crystal; case; functional; remark; result
amorphous Hf2Si2O5N2; H on O's site, mean over sites; HSE06; "this method missed its lab check in oxides; a learned potential made the glass"; "vertical level position in the gap measured from EV, charge change 0 to +1 1.82 eV; vertical transition level (0 → +1), depth below the conduction band minimum 2.57 eV; vertical level position in the gap measured from EV, charge change -1 to 0 1.23 eV; vertical transition level (-1 → 0), depth below the conduction band minimum 3.24 eV"
Zr–O glass (33.3 at.% Zr and 66.7 at.% O); hydrogen replacing oxygen, mean value for the sites sampled; HSE06; "this method missed its lab check; a learned potential made the glass"; "vertical level position in the gap measured from EV, charge change 0 to +1 3.71 eV; vertical transition level (0 → +1), depth below the conduction band minimum 1.51 eV"
amorphous Al2SiO5; Hf on Al's site, mean over sites; HSE06; "this method missed its lab check; a learned potential made the glass; HSE06 spreads holes too much in silica; only 2 of 6 sites gave a value"; "vertical level position in the gap measured from EV, charge change +1 to 0 5.39 eV; vertical transition level (+1 → 0), depth below the conduction band minimum 0.28 eV"
La–Hf–O glass (18.2 at.% La, 18.2 at.% Hf and 63.6 at.% O); niobium replacing hafnium, mean value for the sites sampled; HSE06; "this method missed its lab check; a learned potential made the glass; only 2 of 6 sites gave a value"; "vertical level position in the gap measured from EV, charge change 0 to -1 5.37 eV; vertical transition level (0 → -1), depth below the conduction band minimum 0.00 eV"
In–Ga–Zn–O glass (14.3 at.% In, 14.3 at.% Ga, 14.3 at.% Zn and 57.1 at.% O); antisite zinc on the gallium site, mean value for the sites sampled; HSE06; "this method missed its lab check; a learned potential made the glass"; "vertical level position in the gap measured from EV, charge change 0 to -1 2.12 eV; vertical transition level (0 → -1), depth below the conduction band minimum 0.57 eV"
Si–N–O glass (40 at.% Si, 40 at.% N and 20 at.% O); antisite silicon on the oxygen site, mean value for the sites sampled; HSE06; "this method missed its lab check in oxides; a learned potential made the glass"; "vertical level position in the gap measured from EV, charge change -2 to -1 2.22 eV; vertical transition level (-2 → -1), depth below the conduction band minimum 2.44 eV"
Al–Hf–O glass (25 at.% Al, 12.5 at.% Hf and 62.5 at.% O); interstitial oxygen, mean value for the sites sampled; HSE06; "this method missed its lab check; a learned potential made the glass; only 2 of 6 sites gave a value"; "vertical level position in the gap measured from EV, charge change -2 to -1 0.46 eV; vertical transition level (-2 → -1), depth below the conduction band minimum 5.25 eV"
Ta–O glass (28.6 at.% Ta and 71.4 at.% O); cobalt replacing tantalum, mean value for the sites sampled; HSE06; "this method missed its lab check; a learned potential made the glass"; "vertical level position in the gap measured from EV, charge change 0 to -1 3.09 eV; vertical transition level (0 → -1), depth below the conduction band minimum 1.79 eV; vertical level position in the gap measured from EV, charge change -1 to -2 2.91 eV; vertical transition level (-1 → -2), depth below the conduction band minimum 1.98 eV; vertical level position in the gap measured from EV, charge change -2 to -3 3.77 eV; vertical transition level (-2 → -3), depth below the conduction band minimum 1.12 eV"